First-principles data

zinc silicon phosphide (ZnSiP2) [C2] by AFQMC → E_coh 3.610 eV per atom
Sc2AlSi2 [P4/mbm], Cd_Al, 1 of 6 replaced by PBEsol → near-Fermi-level density of states (DOS, window half-width ≈ 0.4 eV) 0.363 states/eV per atom
Ti2Rh [I4/mmm], In substituting for Rh, 5.56% In by HSE06 → near-Fermi-level density of states (DOS, window half-width ≈ 0.4 eV) 0.375 states/eV per atom
SrCa4S5 [C2/m], (010) surface, 8.1 Å film by r²SCAN → theoretical smallest valence-to-conduction band gap at the same k-point 2.838 eV